First-principles data

Q: What does r2SCAN+rVV10 shifted to the HSE06 gap give for Br8 Pu1 Sn2 Tl1 [P2/m]?
A: The refractive index at long wavelengths is 2.04, the electronic permittivity is 4.15, the refractive index at 589 nm is 2.11, the birefringence at long wavelengths is 0.043, the birefringence at 589 nm is 0.053 and the onset of direct absorption at 1 per μm is 3.36 eV.

Q: What does r2SCAN shifted to the HSE06 gap give for Li1 Na3 O6 Te1 Zn1 [C2]?
A: The refractive index at long wavelengths is 1.75, the electronic permittivity is 3.06, the refractive index at 589 nm is 1.77, the birefringence at long wavelengths is 0.045, the birefringence at 589 nm is 0.049 and the Abbe number is 45.

Q: What does r2SCAN shifted to the HSE06 gap give for Bi2 F4 O1 [C2/c]?
A: The refractive index at long wavelengths is 1.95, the electronic permittivity is 3.81, the refractive index at 589 nm is 1.99, the birefringence at long wavelengths is 0.029, the birefringence at 589 nm is 0.032 and the Abbe number is 36.

Q: What does r2SCAN shifted to the HSE06 gap + SOC give for Na2PbHfTe4 [P2/m]?
A: The refractive index at long wavelengths is 3.27, the electronic permittivity is 10.7, the refractive index at 589 nm is 4.32, the birefringence at long wavelengths is 0.608, the birefringence at 589 nm is 2.236 and the onset of direct absorption at 1 per μm is 0.98 eV.